DFT results

HSE run on monoclinic ZnGaInO4 (#10), O_i-O_i complex, with its cations ordered, in its lowest form at each charge (remark: the pair may not be bound; not checked against measurements) finished: transition level ε(2+/0) measured from the VBM = 0.77 eV, pressure coefficient of the (+2/0) transition level relative to the valence band maximum = -22 meV/GPa, pressure coefficient of the depth of the (+2/0) charge transition level below the conduction band edge = 45 meV/GPa